First-principles data

When the etch step (*Si)2(*SiH)Si(OH) + H2O(g) + H2O(g) → (*Si)2Si(OH)2 + *SiH2 + H2O(g) (H2O breaking the Si-Si dimer bond, with a second H2O as the proton's relay) on Si(100)-(2×1) with one OH and one H on each dimer, all OH on the same side of the dimer row (1.18 nm^2 surface supercell) is calculated with ωB97M-V//r²SCAN+rVV10 with a CCSD(T) cluster correction (remark: not checked against measurements), the E<sub>ads</sub> of both molecules together before reaction (negative if bound) is -1.25 eV, the ΔE<sub>r</sub> from isolated reactants to desorbed products is -1.08 eV, the energy of the adsorbed products relative to the separated reactants, before desorption is -1.40 eV and the desorption energy (E<sub>des</sub>) of the gas-phase product is 0.31 eV.

We ran RPBE//r²SCAN+rVV10 on the etch step *GaCl + *N + HF(g) + HF(g) → *GaCl-F + *N-H + HF(g) (HF splitting its H-F bond over GaCl and N, with a second HF as the proton's relay) on GaN(0001), with three Cl for every four top Ga atoms (at a site where one N atom starts bonded to Ga at 1.93, Ga at 1.94, Ga at 1.95, Ga at 1.98 Å, 1.05 nm² cell) (remark: not checked against measurements; other bonds change too; the polar slab has an unscreened field) and found that its E<sub>ads</sub> of both molecules together before reaction (negative if bound) is 0.29 eV and its reaction energy from the separated reactants to the separated products, at the best site found is 1.27 eV.

When the etch step (*Ge)GeF3 + HF(g) + NH3(g) → *GeH + GeF4(g) + NH3(g) (HF breaking the last Ge-Ge back bond, with NH3 as the proton's relay; once the site has reacted with 2 HF) on H-terminated Ge(110) with one H per top-layer Ge atom (1.36 nm^2 surface supercell) is calculated with r²SCAN+rVV10 (remark: not checked against measurements), the E<sub>ads</sub> of both molecules together before reaction (negative if bound) is -1.06 eV, the ΔE<sub>r</sub> from isolated reactants to desorbed products is -0.34 eV, the energy of the adsorbed products relative to the separated reactants, before desorption is -0.83 eV and the E<sub>des</sub> of both gaseous products is 0.49 eV.

When the etch step (*O)SiF3 + HF(g) + HF(g) → *OH + HF(g) + SiF4(g) (HF breaking the last Si-O back bond, with a second HF as the proton's relay; once the site has reacted with 1 HF) on α-quartz SiO2(0001) with 9.7 F per nm² (1.44 nm² cell) is calculated with HSE06-D3(BJ)//r²SCAN+rVV10 with a ωB97M-V cluster correction (remark: not checked against measurements; a lower adsorbed state, with the proton already passed, may exist), the energy of co-adsorption of both molecules prior to reaction (exothermic negative) is -0.53 eV.

We ran r²SCAN+rVV10 on the etch step (*Ge)2(*SiH)GeF + HF(g) + H2O(g) → (*Ge)2GeF2 + *SiH2 + H2O(g) (HF breaking the Ge-Si dimer bond, with H2O as the proton's relay) on Si<sub>0.5</sub>Ge<sub>0.5</sub>(100)(2×1) with one H per dimer atom (1.22 nm^2 surface supercell) (remark: not checked against measurements; one random arrangement of the alloy) and found that its E<sub>ads</sub> of both molecules together before reaction (negative if bound) is -1.00 eV, its ΔE<sub>r</sub> from isolated reactants to desorbed products is -0.82 eV, its energy of the adsorbed products relative to the separated reactants, before desorption is -1.14 eV and its desorption energy (E<sub>des</sub>) of the gas-phase product is 0.32 eV.

When the etch step (*N)3Si(NH2) + HF(g) + HF(g) → (*N)2SiF(NH2) + *NH + HF(g) (HF breaking the Si-N back bond, with a second HF as the proton's relay) on β-Si3N4(10-10) with 4.5 NH2 and 4.5 NH per nm² (1.32 nm² cell) is calculated with HSE06-D3(BJ)//r²SCAN+rVV10 with a CCSD(T) cluster correction (remark: not checked against measurements; a lower adsorbed state, with the proton already passed, may exist; a proton is already shared or passed in the adsorbed state), the energy of co-adsorption of both molecules prior to reaction (exothermic negative) is -1.61 eV.

We ran HSE06-D3(BJ)//r²SCAN+rVV10 on the etch step *Al + *NH + HCl(g) + H2O(g) → *Al-Cl + *NH-H + H2O(g) (HCl splitting its H-Cl bond over Al and NH, with H2O as the proton's relay) on AlN(10-10) with all outermost Al and N atoms singly capped by F and H respectively (supercell cross-section 0.93 nm²) (remark: not checked against measurements) and found that its energy of co-adsorption of both molecules prior to reaction (exothermic negative) is -1.07 eV, its relative energy of the separated products (separated reactants = 0) is 1.57 eV and its reaction energy ΔE<sub>r</sub> (free reactants to adsorbed products, desorption excluded) is 0.96 eV.

We ran ωB97M-V//r²SCAN+rVV10 on the etch step *Hf + *OH + HF(g) + H2O(g) → *Hf-F + H2O(g) + H2O(g) (HF turning OH into H2O, with H2O as the proton's relay) on aminated monoclinic HfO<sub>2</sub>(001) with bridging NH<sub>2</sub> and OH densities of 3.8 and 3.8 nm⁻² (1.06 nm^2 surface supercell) (remark: not checked against measurements; the surface is metastable, as it has a lower form) and found that its E<sub>ads</sub> of both molecules together before reaction (negative if bound) is -1.08 eV.

We ran rev-vdW-DF2//r²SCAN+rVV10 on the etch step (*C)3Si(OH) + HF(g) + HF(g) → (*C)2SiF(OH) + *CH + HF(g) (HF breaking the Si-C back bond, with a second HF as the proton's relay) on OH-terminated 4H-SiC(0001) (one OH per surface Si atom) (supercell cross-section 0.98 nm²) (remark: not checked against measurements; on the hexagonally stacked one of this polytype's two terraces) and found that its energy of co-adsorption of both molecules prior to reaction (exothermic negative) is -0.97 eV, its relative energy of the separated products (separated reactants = 0) is 1.60 eV, its reaction energy from separated reactants to separated products at the most favorable site found is 1.48 eV, its reaction energy ΔE<sub>r</sub> (free reactants to adsorbed products, desorption excluded) is 1.18 eV and its desorption energy of the gas-phase product is 0.42 eV.

When the etch step (*NH)2(*O)SiF + HF(g) + NH3(g) → (*NH)(*O)SiF2 + *NH2 + NH3(g) (HF breaking the Si-N back bond, with NH3 as the proton's relay) on amorphous Si<sub>2</sub>N<sub>2</sub>O terminated with 1.7 NH<sub>2</sub>, 3.4 OH and 3.4 NH groups per nm² (Si site with initial bond lengths Si–F 1.59 Å, Si–O 1.64 Å, Si–N 1.69 and 1.71 Å, 1.71 Å bond cleaved, 1.18 nm² cell) is calculated with r²SCAN+rVV10 (remark: not checked against measurements; one patch of a glass that a learned potential made; one site of one small amorphous model; the surface is metastable, as it has a lower form), the energy of co-adsorption of both molecules prior to reaction (exothermic negative) is -1.31 eV.